Computed values

Crystal & Symmetry & Functional & Net moment [μB per atom] \\
\hline
Na2CoI4 & I-42m & r²SCAN & 0.43 \\